| crystal | symmetry | case | theory | remark | zero-bias tunneling resistance [log₁₀ of Ω cm²] |
|---|---|---|---|---|---|
| hexagonal KBeSb | P6₃/mmc | - | Kwant, on bands from HSE06 with spin-orbit coupling | or more, for an indirect gap, without phonons | 5 |
| Ag3CuZnBeSi2Se7S | P1 | donors: 10, acceptors: 10, bias: 0.3 | Kwant, on bands from HSE06 with spin-orbit coupling | - | -2.8 |